DFT results

free-standing (201) slab of antipolar orthorhombic (Pbca) Hf0.5Zr0.5O2 with 5 cation layers, hkl relative to a 10.0 Å × 5.2 Å × 5.1 Å cell, alternating Hf and Zr cation planes, unpassivated | r2SCAN+rVV10 (remark: not checked against measurements; it may have no barrier to the lower form; only metastable; the k-mesh can miss a band edge) | electron affinity (from the bulk band edge, face with the higher vacuum level): 2.59 eV | electron affinity (from the bulk band edge, face with the lower vacuum level): 2.26 eV
a free-standing (010) film of 6 cation layers cut from polar orthorhombic (Pca21) ZrO2, polar axis c, at -1.5% biaxial strain, bare | HSE06 on r2SCAN+rVV10 geometries (remark: not checked against measurements; the k-mesh can miss a band edge) | electron affinity (from the bulk band edge, mean of both faces): 2.68 eV
M-phase (P21/c) HfO2 (-101) film with 8 layers of metal ions and vacuum on both sides, 35 Å² surface cell with 3 O chemisorbed on each side of the slab in a peroxide configuration | one-shot HSE06 on r2SCAN+rVV10 orbitals and geometries (remark: not checked against measurements; the k-mesh can miss a band edge) | electron affinity (from the bulk band edge, mean of both faces): 3.44 eV
free-standing (101)-oriented anatase TiO2 film (I41/amd, 4 cation layers thick), 4 adsorbed HF per face in a 2×1 cell (39 Å²) | one-shot HSE06 on r2SCAN+rVV10 orbitals and geometries (remark: not checked against measurements; some molecules are loosely bound and turn easily; sensitive to the arrangement of H; one-shot gaps come out too wide in this compound; the k-mesh can miss a band edge) | electron affinity (face with the higher vacuum level): 5.22 eV | electron affinity (face with the lower vacuum level): 4.76 eV | computed band gap (counting any surface states): 4.32 eV